Simulation summary

CuGeO<sub>3</sub> [C2/m, monoclinic], 2D sheet, 2L by rVV10 (remark: not the ground state) -> cleavage energy 0.5 J/m2
Tl5InS4 [C2/m], sheet, 2 layers by rev-vdW-DF2 -> cleavage energy 0.4 J/m2